Q: What does GGA-PBEsol give for Ga$_{2}$Al$_{2}$PAs$_{3}$ in Fmm2 (+1.5% biaxial strain in the (001) plane, other dimensions held)?
A: The min. optical phonon freq. at Γ (imag. as negative) is 89.41 cm⁻¹.

Task: estimate the AM05+U result for Na2ZnSnTe4 in I-4.
Answer: average volume per atom 35.7 Å³ per atom

Q: What does MACE-MPA-0 (machine-learned potential) give for Hf$_{3}$ScAg$_{4}$ in I4mm?
A: The min. optical phonon freq. at Γ (imag. as negative) is 61.12 cm⁻¹.

Q: What does optPBE-vdW give for Sn2STeSe2 in Cm (remark: doubtful)?
A: The hole conductivity effective mass (directional harmonic mean) is 1.459 m0.